| Crystal | Space group | System | Theory | Volume [Å³ per atom] |
|---|---|---|---|---|
| GdAgAl4Ge2 | R-3m | - | DFT-HSE06 | 20 |
| orthorhombic TiNiPt$_2$AlGa | Pmm2 | Pmm2 configuration, 100% heteroatomic pairs | DFT-PBEsol | 14 |